Simulation summary

r2SCAN gives AsEuNa (P6̄2m, no. 189) a density of 5.36 g/cm³, an energy above competing phases of 2 meV/atom, a cohesive energy of 3.08 eV/atom and a states at Fermi level of 0.04 per eV per atom.